First-principles data

| Crystal | Case | Method | Remark | E(layer 6) − E(layer 9) [eV] |
|---|---|---|---|---|
| H-covered Si(001)-2×1, strained by +1.5% in its plane | neutral Pb atom on Si's site, slab model with a 2.44 nm² lateral cell | ωB97M-V//r2SCAN+rVV10 | r2SCAN+rVV10 missed its lab check | -0.01 |